Simulation summary

rhombohedral ordered Ga₀.₅Al₀.₅N (space group R3̄m)
functional: r²SCAN
lattice parameter a: 2.920 angstrom
c lattice constant: 28.66 angstrom
crystal density: 5.871 g/cm³
mean NN distance: 2.056 angstrom
shortest Al nearest-neighbour distance: 2.035 angstrom
longest Al–neighbour distance in the first coordination sphere: 2.047 angstrom

orthorhombic Ga₂AlNi₃Fe₃Ta₃ (space group Imm2)
functional: PBEsol
excess enthalpy over a mechanical mixture of F4̄3m TaFeNiAl and F4̄3m TaFeNiGa: -0.385 meV per atom
Poisson's ratio νH in the Hill approximation: 0.375
longitudinal sound velocity vl (polycrystalline): 4.997 km s⁻¹
shear sound speed (polycrystalline): 2.235 km s⁻¹
θD^el: 320.4 K

Mg2TiSn (space group P4/mmm)
functional: LDA
heat of formation: -0.14 eV per atom

tetragonal ordered Ge₀.₂₅Si₀.₇₅ (space group I4̄2d)
functional: HSE06
lattice parameter a: 5.494 angstrom
c lattice constant: 10.99 angstrom
crystal density: 3.142 g/cm³
mean NN distance: 2.368 angstrom
shortest Ge nearest-neighbour distance: 2.402 angstrom
longest Ge–neighbour distance in the first coordination sphere: 2.402 angstrom

cubic AlRh₂Cu (space group Fm3̄m)
functional: PBEsol
remark: without LO-TO splitting
ω_max(Γ): 310 cm^-1

monoclinic CsHS (space group P2₁/m), with the lattice vectors of CsHSe
functional: HSE06
calculated E_gap: 4.05 eV

rhombohedral AlGa₃P₃Sb (space group R3m)
functional: r²SCAN
minimum optical phonon frequency ω_min at the Γ point (imaginary modes negative): 51.89 cm^-1
average κL at room temperature: 26.36 W/m-K
phonon thermal conductivity perpendicular to the c-axis at room temperature: 29.35 W/m-K
c-axis phonon thermal conductivity κph at room temperature: 20.37 W/m-K
Tr(κL)/3 at room temperature with zero isotopic mass variance: 27.22 W/m-K

rhombohedral K₃PS₃ (space group R3m)
functional: r²SCAN
remark: doubtful
directional harmonic mean hole mass ⟨1/mh*⟩⁻¹: 5.189 m0